DFT results

| formula | space group | case | method | remark | result |
|---|---|---|---|---|---|
| Ti5WCo4 | P4/mmm | at 4 GPa | DFT-PBEsol | - | electronic density of states near the Fermi level (within about 0.2 eV) 1.023 states/eV per atom; shear modulus (VRH average) 57.20 GPa; aggregate Young's modulus Y (VRH) 157.4 GPa; stiffness matrix element C11 269.8 GPa; stiffness matrix element C12 218.4 GPa; stiffness matrix element C13 149.1 GPa |
| In2GaS | Cmcm, no. 63 | (010) biaxial strain, ε = -1% | DFT-HSE06 | - | electronic density of states near the Fermi level (within about 0.2 eV) 0.283 states/eV per atom; ⟨σ∥⟩ (tension positive) -1.025 GPa |
| In5Sn3 | P4/mmm, no. 123 | - | DFT (LDA) | doubtful | electronic density of states near the Fermi level (within about 0.2 eV) 0.418 states/eV per atom |
| AuCuIn2Bi4 | P3m1 | - | N12 | - | electronic density of states near the Fermi level (within about 0.2 eV) 0.496 states/eV per atom |
| Lu4PdPtN4 | Cmmm, no. 65 | - | r2SCAN+rVV10 | - | electronic density of states near the Fermi level (within about 0.2 eV) 0.074 states/eV per atom |
| FeRhAg | P4/nmm | - | SCAN+rVV10 | not the ground state | electronic density of states near the Fermi level (within about 0.2 eV) 0.945 states/eV per atom; DOS spin polarization near EF -14.62 %; max. atomic spin moment ms 3.115 μB |
| Lu2NiIrAl4 | Amm2, no. 38 | (010) biaxial strain, ε = +1.5% | DFT-r2SCAN | - | electronic density of states near the Fermi level (within about 0.2 eV) 0.462 states/eV per atom; energy difference ΔE with respect to the unstrained lattice 3.424 meV/atom; ⟨σ∥⟩ (tension positive) 2.376 GPa |
| ZrPd5Ga | P4/mmm, no. 123 | -1% strain applied along the [001] axis | DFT-HSE06 | - | electronic density of states near the Fermi level (within about 0.2 eV) 0.145 states/eV per atom; energy difference ΔE with respect to the unstrained lattice 0.703 meV/atom; stress along the uniaxial loading direction (positive for tension) -1.536 GPa |
| CoAg2Al2 | Imm2, no. 44 | - | DFT-PBEsol | - | electronic density of states near the Fermi level (within about 0.2 eV) 0.424 states/eV per atom |
| Rh2NiCu2Al5 | Cm, no. 8 | - | vdW-DF | - | electronic density of states near the Fermi level (within about 0.2 eV) 0.401 states/eV per atom |
| ZrVS2Se2 | P-3m1, no. 164 | (0001) biaxial strain, ε = +2% | r2SCAN+rVV10 | - | electronic density of states near the Fermi level (within about 0.2 eV) 0.325 states/eV per atom; DOS spin polarization near EF 81.31 %; max. atomic spin moment ms 1.413 μB |
| anti-NiAs-type NbN | - | applied [0001]–[1-100] shear of +2.25% | DFT-HSE06 | - | electronic density of states near the Fermi level (within about 0.2 eV) 0.138 states/eV per atom; energy difference ΔE with respect to the unstrained lattice 3.920 meV/atom; tangential stress 5.316 GPa |
| PdAl | Cmcm | - | DFT (LDA) | - | electronic density of states near the Fermi level (within about 0.2 eV) 0.374 states/eV per atom; average Fermi velocity 7.823 10⁵ m/s |
| Ti3Ga | I4/mmm, no. 139 | (001) biaxial strain, ε = +3% | r2SCAN-L | - | electronic density of states near the Fermi level (within about 0.2 eV) 0.986 states/eV per atom; average Fermi velocity 2.234 10⁵ m/s |
| Ti4CoAl3 | Cm, no. 8 | (001) biaxial strain, ε = -1% | DFT-r2SCAN | - | electronic density of states near the Fermi level (within about 0.2 eV) 0.900 states/eV per atom; energy difference ΔE with respect to the unstrained lattice 1.627 meV/atom; ⟨σ∥⟩ (tension positive) -1.561 GPa |
| Nb5Mo3 | P4/mmm | at 15 GPa | DFT-PBEsol | doubtful: the k-mesh, or the interpolation on it, may be too coarse | electronic density of states near the Fermi level (within about 0.2 eV) 0.687 states/eV per atom |